{"formula": "SnPb2SeTe2", "sg": "P3m1", "case": "neutral Se antisite on the Te site (next to 3 Pb and 3 Sn), 24 atoms per supercell, pure elements as reference", "xc": "HSE06", "remark": "doubtful: it includes the strain energy of another functional's geometry", "defect formation enthalpy ΔHf [eV]": -0.2}
{"formula": "BiCaBa2O6", "sg": "R-3", "case": "neutral Ba monovacancy, 30 atoms per supercell, pure elements as reference", "xc": "r2SCAN", "defect formation enthalpy ΔHf [eV]": 10.5}
{"formula": "Sc4Y", "sg": "C2/m", "case": "neutral Sc antisite on the Y site, 30-atom simulation cell, Y-rich chemical potentials", "xc": "HSE06", "remark": "doubtful: it includes the strain energy of another functional's geometry", "defect formation enthalpy ΔHf [eV]": -0.2}
{"formula": "Rh2AgSe4", "sg": "I41/amd", "case": "neutral Rh interstitial, 28-atom cell, from the pure elements", "xc": "r²SCAN+rVV10", "remark": "doubtful: it includes the strain energy of another functional's geometry", "defect formation enthalpy ΔHf [eV]": 0.9}
{"formula": "AlGa6As7", "sg": "R3", "case": "neutral Ga monovacancy (site 1 of 2), 42 atoms per supercell, pure elements as reference", "xc": "MACE-MPA-0 (machine-learned potential)", "defect formation enthalpy ΔHf [eV]": 2.3}
{"formula": "Zn3AgPt12", "sg": "P4/mmm", "case": "neutral Pt monovacancy (site 5 of 5), 32 atoms per supercell, pure elements as reference", "xc": "r²SCAN+SOC", "remark": "doubtful: it includes the strain energy of another functional's geometry", "defect formation enthalpy ΔHf [eV]": 1.1}
{"formula": "CuAu3Ba2", "sg": "Fmmm", "case": "neutral Cu antisite on the Au site (site 1 of 2), 36 atoms per supercell, pure elements as reference", "xc": "HSE06", "remark": "doubtful: it includes the strain energy of another functional's geometry", "defect formation enthalpy ΔHf [eV]": 1.0}
{"formula": "Mo4W3Ta4", "sg": "C2/m", "case": "neutral Ta antisite on the Mo site (next to 3 Mo, 2 Ta and 3 W), 44 atoms per supercell, pure elements as reference", "xc": "HSE06", "remark": "doubtful: it includes the strain energy of another functional's geometry", "defect formation enthalpy ΔHf [eV]": -0.1}
{"formula": "CuPtNb", "sg": "P-6m2", "case": "neutral Nb monovacancy, 36 atoms per supercell, pure elements as reference", "xc": "PBEsol", "remark": "doubtful", "defect formation enthalpy ΔHf [eV]": 3.6}
{"formula": "Ta2Zn3Al3", "sg": "Pmmm", "case": "neutral Al-on-Ta antisite, 32-atom cell, from the pure elements", "xc": "PBEsol", "defect formation enthalpy ΔHf [eV]": 1.3}
{"formula": "Cu8In3Sn", "sg": "P3m1", "case": "neutral In-on-Cu antisite (site 1 of 4), 36-atom cell, from the pure elements", "xc": "PBEsol", "defect formation enthalpy ΔHf [eV]": 0.9}
{"formula": "AuRh3La2", "sg": "R-3m", "case": "neutral Rh monovacancy, 24 atoms per supercell, pure elements as reference", "xc": "PBEsol", "defect formation enthalpy ΔHf [eV]": 1.9}
{"formula": "Al5PdY", "sg": "P4/mmm", "case": "neutral Pd antisite on the Al site (12-fold site), 28 atoms per supercell, pure elements as reference", "xc": "MACE-MPA-0 (machine-learned potential)", "defect formation enthalpy ΔHf [eV]": -0.8}
{"formula": "Bi2Sb2Se3Te3", "sg": "C2/m", "case": "neutral Te antisite on the Bi site, 30 atoms per supercell, pure elements as reference", "xc": "HSE06+D3(BJ)", "remark": "doubtful: it includes the strain energy of another functional's geometry", "defect formation enthalpy ΔHf [eV]": 1.8}
{"formula": "Cs2TeCl4I2", "sg": "I4/m", "case": "neutral Te monovacancy, 36 atoms per supercell, pure elements as reference", "xc": "LDA", "remark": "doubtful: it includes the strain energy of another functional's geometry", "defect formation enthalpy ΔHf [eV]": 3.4}
{"formula": "Zr2BTe", "sg": "P63/mmc", "case": "neutral B monovacancy, 32 atoms per supercell, pure elements as reference", "xc": "HSE06", "remark": "doubtful: it includes the strain energy of another functional's geometry", "defect formation enthalpy ΔHf [eV]": 2.0}
{"formula": "AuCa2Sr2", "sg": "C2/m", "case": "neutral Ca monovacancy (site 2 of 2), 30 atoms per supercell, pure elements as reference", "xc": "PBEsol", "remark": "doubtful: a label or description may not fit the structure that was computed", "defect formation enthalpy ΔHf [eV]": 0.9}
{"formula": "Ge3Si13", "sg": "Pmm2", "case": "neutral Si monovacancy (site 9 of 9), 32-atom simulation cell, Ge-rich chemical potentials", "xc": "mBEEF", "remark": "doubtful: it includes the strain energy of another functional's geometry", "defect formation enthalpy ΔHf [eV]": 3.8}
{"formula": "EuRbO2", "sg": "R-3m", "case": "neutral Rb monovacancy, 28 atoms per supercell, pure elements as reference", "xc": "PET-OMat-S (machine-learned potential)", "defect formation enthalpy ΔHf [eV]": 1.8}
{"formula": "ZrHf3N", "sg": "Pm-3m", "case": "neutral Hf monovacancy, 35 atoms per supercell, pure elements as reference", "xc": "SevenNet-0 (machine-learned potential)", "defect formation enthalpy ΔHf [eV]": 3.0}
{"formula": "Ag2Au10La", "sg": "P-1", "case": "neutral H interstitial, 26 atoms per supercell, pure elements as reference", "xc": "PBEsol", "defect formation enthalpy ΔHf [eV]": 0.5}
{"formula": "BiSO", "sg": "I4/mmm", "case": "neutral Bi monovacancy, 30 atoms per supercell, pure elements as reference", "xc": "MACE-MPA-0 (machine-learned potential)", "defect formation enthalpy ΔHf [eV]": 2.5}
{"formula": "Zn2AgHf2", "sg": "P4/mbm", "case": "neutral Ag monovacancy, 30 atoms per supercell, pure elements as reference", "xc": "r²SCAN+SOC", "remark": "doubtful: it includes the strain energy of another functional's geometry", "defect formation enthalpy ΔHf [eV]": 2.2}
{"formula": "SnSi5C4Ge2", "sg": "Pmm2", "case": "neutral Ge-on-Sn antisite, 48-atom cell, from the pure elements", "xc": "HSE06", "remark": "doubtful: it includes the strain energy of another functional's geometry", "defect formation enthalpy ΔHf [eV]": -0.7}